Simulation summary

bare Co(0001) surface, surface Co atom (bonded to 9 Co, and to Cl of the adsorbate; 0.1 Å above the adsorbate-free surface's top heavy atom; one of 6 alike) beside reacted BCl3 (split into BCl (on Co) and 2 × Cl (on Co)), adsorbed at a surface density of 1.19 × 10¹⁴ per cm²
functional: RPBE ΔSCF on r2SCAN+rVV10 geometries
remark: its lab check passed, but had no case like this; its calibration, in a metal, may not carry over; other products may be lower; about the mean of a spin-split line
Co 2p3/2 BE (vs. EF, one-point calibration to experiment): 778.10 eV

bare CoSi2(111), ending in a Si-Co-Si trilayer, surface Co atom (bonded to 7 Si, and to C of the adsorbate; 0.2 Å below the adsorbate-free surface's top heavy atom; one of 2 alike) beside reacted Co2(CO)8 (split into 2 × C4CoO4 (on Co and Si)), coverage 0.91 per nm²
functional: RPBE ΔSCF on r2SCAN+rVV10 geometries
remark: its lab check passed, but had no case like this; its calibration, in a metal, may not carry over; other products may be lower
Co 2p3/2 BE (vs. EF, one-point calibration to experiment): 778.91 eV